First-principles data

orthorhombic ordered BaGe₀.₅Si₁.₅ (Pnma)
functional: r²SCAN
bulk modulus: 34 GPa

cubic intermetallic MnRh₂Ir₂Ga₃ (F4̄3m)
functional: r²SCAN
bulk modulus: 224 GPa

cubic CuTe (copper telluride) (F4̄3m)
functional: r²SCAN
bulk modulus: 62 GPa

tetragonal Ag₃Mg₆ZnAl₂Te₁₂ (I4̄2m), point defect v_Mg⁰
functional: r²SCAN
change of the net moment by a vacancy: 0.00 μB

rhombohedral NiV₃O₆ (nickel vanadium oxide) (R3)
functional: r²SCAN
largest atomic moment: 1.51 μB
magnetisation: 0.36 T
size of the spin polarisation at Fermi level: 100 %
lead of parallel spins over the best other order: -53 meV per magnetic atom

rhombohedral PbF₃ (lead fluoride) (R3̄), (21̄1̄6) surface
functional: HSE06, as a correction to r2SCAN+rVV10
ionisation energy by HSE06: 8.78 eV
electron affinity by HSE06 at the most stable face: 4.91 eV

Na15CuSi16O16N16 (P1)
functional: r²SCAN
bulk modulus: 112 GPa

rhombohedral Na₂Sr₃LaCuZn₄Si₅ (R3m)
functional: r2SCAN+rVV10
shear modulus: 40 GPa
Young's modulus: 94 GPa

monoclinic Na₅Ca₇Co₄N₁₂ (sodium calcium cobalt nitride) (Pm)
functional: GGA-PBEsol
formation energy: -0.45 eV/atom

rhombohedral Pb₅O₆ (lead oxide) (R3c)
functional: HSE06 with spin-orbit coupling
computed band gap: 2.56 eV

monoclinic Gd₃NTe₃ (P2₁/c), (110) surface
functional: r2SCAN+rVV10
surface energy: 0.75 J/m2

Ag15CuGa8B8O32 (C2), (1-10) surface
functional: r²SCAN
surface energy: 0.93 J/m2

triclinic Cs₂BiGaGeSe₃ (P1̄)
functional: GGA-PBEsol
computed band gap: 0.62 eV

ZnAl2O4 spinel (Fd-3m), ion: Zn, by: vacancy, directions: 1
functional: HSE06 (on a learned potential's structures, which DFT didn't relax again where its forces were small, with any size correction from that potential's own relaxations, and in HSE06's lattice)
remark: here with no correction for the supercell's size
migration barrier for Zn by vacancies along the easiest path, by HSE06: 0.71 eV

monoclinic Bi₃Mn₂SbSeS₇ (Cm)
functional: r2SCAN+rVV10
density: 5.82 g/cm³
energy above competing phases: 7 meV/atom
cohesive energy: 3.58 eV/atom

monoclinic SrSnTe₂ (strontium tin telluride) (Pm)
functional: r²SCAN
net magnetic moment: 0.00 μB/atom